Calculated properties

Mn4GaAl5 [C2/m]
functional: DFT (r2SCAN)
width of the hyperbolic range of photon energy: 0.00 eV
chroma C*: 4
lightness L*: 76.2
redness a*: 2
yellowness b*: 4
least plasma energy over polarisations: 2.87 eV

LaCu6Ag6 [Immm]
functional: DFT (r2SCAN)
width of the hyperbolic range of photon energy: 0.00 eV
chroma C*: 12
lightness L*: 84
redness a*: 5
yellowness b*: 11
least plasma energy over polarisations: 3.58 eV

Hf2CuSi2 [C2/m]
functional: DFT (r2SCAN)
width of the hyperbolic range of photon energy: 0.00 eV
chroma C*: 3
lightness L*: 75
redness a*: -1
yellowness b*: 3
least plasma energy over polarisations: 3.22 eV

ZrRhCu [P4/nmm]
functional: DFT (r2SCAN)
width of the hyperbolic range of photon energy: 0.00 eV
chroma C*: 7
lightness L*: 73
redness a*: -2
yellowness b*: -7
least plasma energy over polarisations: 3.14 eV

Hf4ZnN2 [Cmcm]
functional: r2SCAN+rVV10
width of the hyperbolic range of photon energy: 0.00 eV
chroma C*: 2
lightness L*: 74
redness a*: 2
yellowness b*: -1
least plasma energy over polarisations: 2.87 eV

Sr3Pd2Au3 [P-62m]
functional: DFT (r2SCAN)
width of the hyperbolic range of photon energy: 0.00 eV
chroma C*: 6
lightness L*: 73
redness a*: -1
yellowness b*: 6
least plasma energy over polarisations: 3.47 eV

V5Ge3 [I4/mcm]
functional: DFT (r2SCAN)
width of the hyperbolic range of photon energy: 0.00 eV
chroma C*: 3
lightness L*: 78
redness a*: 3
yellowness b*: 2
least plasma energy over polarisations: 1.09 eV

Nb3MoSe2S6 [Imm2]
functional: DFT (r2SCAN)
width of the hyperbolic range of photon energy: 0.00 eV
chroma C*: 6
lightness L*: 65
redness a*: -1
yellowness b*: -6
least plasma energy over polarisations: 0.75 eV

Sc2Si [Pnma]
functional: r2SCAN+rVV10
width of the hyperbolic range of photon energy: 0.00 eV
chroma C*: 2
lightness L*: 75
redness a*: -2
yellowness b*: -1
least plasma energy over polarisations: 1.26 eV

Dy6Ni2Pb [Immm]
functional: DFT (r2SCAN)
width of the hyperbolic range of photon energy: 0.00 eV
chroma C*: 3
lightness L*: 76
redness a*: 3
yellowness b*: 1
least plasma energy over polarisations: 1.60 eV

antiperovskite Nd3PbN
functional: DFT (r2SCAN)
width of the hyperbolic range of photon energy: 0.00 eV
chroma C*: 2
lightness L*: 72
redness a*: 2
yellowness b*: -1
least plasma energy over polarisations: 4.10 eV